Calculated properties

## PdNiGe in No. 129
DFT (r2SCAN) results
average DOS within approximately ±0.4 eV of the Fermi level: 0.211 states/eV per atom

## Ti3Nb13 in No. 38
DFT (PBEsol) results
average DOS within approximately ±0.4 eV of the Fermi level: 1.490 states/eV per atom

## CdSnWO6 in No. 102
PET-OMAD-S (machine-learned potential) results
compression modulus: 173 GPa

## Ba5Zn6 in No. 187
hybrid DFT (HSE06) results
computed band gap: 0.00 eV

## Hg2ZnS3(010) slab in No. 36, t_film = 10.5 Å
DFT (r2SCAN) results
valence band maximum below the vacuum level: 5.89 eV

## beta-AgGaO2
DFT-LDA results
computed largest eigenvalue gap in the neighborhood of the Fermi level: 0.256 eV
computed occupied-unoccupied gap: 0.256 eV
expt.: band gap 2.18 eV (β, cristobalite structure)

## BaAg2GaSn in No. 129
vdW-DF3-opt2 results
average DOS within approximately ±0.2 eV of the Fermi level: 0.537 states/eV per atom

## BaV2CoO8(11-20) slab in No. 147, t_film = 7.7 Å
DFT (r2SCAN) results
electron affinity: 6.37 eV

## B11 TiAg, substitutional tantalum impurity at the titanium site, substitution level 1/16
HSE12s results
average DOS within approximately ±0.4 eV of the Fermi level: 0.395 states/eV per atom

## Co4Al13 in No. 58, substitutional silicon impurity at the aluminum site (site 8 of 15), substitution level 1/78
DFT (r2SCAN) results
unit-cell parameter a: 12.28 Å
b: 14.33 Å
unit-cell parameter c: 8.111 Å
⟨d⟩ from the doped site to its 11 NNs: 2.587 Å
per-atom volume change ΔV/V0: -0.237 %

## CrAl8 in No. 139, neutral hydrogen interstitial, chromium-rich, 27 atoms/cell
WC results
remark: doubtful: it includes the strain energy of another functional's geometry
formation energy: 0.69 eV

## Pd2FePt3Co2Ni2 in No. 107
DFT (r2SCAN) results
magnetic moment: 1.01 μB/atom

## Cd4Hg3Te7 in No. 160, substitutional magnesium impurity at the cadmium site (site 3 of 4), substitution level 1/12
hybrid DFT (HSE06) results
unit-cell parameter a: 8.036 Å
b: 4.639 Å
unit-cell parameter c: 26.62 Å
⟨d⟩ from the doped site to its 4 NNs: 2.804 Å
per-atom volume change ΔV/V0: -0.218 %

## Rh2As2TeSe in P21
BEEF-vdW results
compression modulus: 112 GPa

## TiPdP(001) slab in No. 62, t_film = 10.9 Å
DFT (r2SCAN) results
computed band gap: 0.00 eV

## La3Au2Ag3 in No. 189, neutral gold on the silver site, 24-atom cell, chemical potentials of the pure elements
DFT (r2SCAN) results
formation energy: -0.95 eV

## SnS2 in No. 141, substitutional calcium impurity at the tin site, substitution level 1/8
MACE-MPA-0 (machine-learned potential) results
substitution energy: -1.46 eV

## NaSrTa2O6 in No. 65
DFT (PBEsol) results
average DOS within approximately ±0.4 eV of the Fermi level: 0.170 states/eV per atom

## Fe6AlSi5 in Immm, (001) surface, 5.8 Å film
DFT-LDA results
remark: doubtful: it includes the strain energy of another functional's geometry
surface energy: 2.71 J/m²

## MgScCu2(110) slab in No. 225, t_film = 8.9 Å
DFT (r2SCAN) results
surface energy: 1.32 J/m²

## TaW5(110) slab in No. 12, t_film = 6.0 Å
DFT (r2SCAN) results
average DOS within approximately ±0.2 eV of the Fermi level: 0.787 states/eV per atom

## LaZrSbO6 in No. 149
DFT (PBEsol) results
volume: 14.4 Å³ per atom

## Li2O(001) slab in No. 136, t_film = 4.6 Å
SevenNet-0 (machine-learned potential) results
surface energy: 1.09 J/m²

## Ta2TiCr3P3 in No. 38
PET-OMat-S (machine-learned potential) results
volume: 13.1 Å³ per atom